BaCuAlSi₂ (No. 119) | DFT-r2SCAN | formation energy from the elements -0.32 eV atom⁻¹
Sr₂Ni₆Sn (No. 12) | r²SCAN+rVV10 | formation energy from the elements 0.02 eV atom⁻¹
Ca2CdO3 (P-3m1) | DFT-r2SCAN | formation energy from the elements -2.60 eV atom⁻¹
Fe₆Co₅NiPt₂ (No. 38) | DFT-PBEsol | formation energy from the elements 0.00 eV atom⁻¹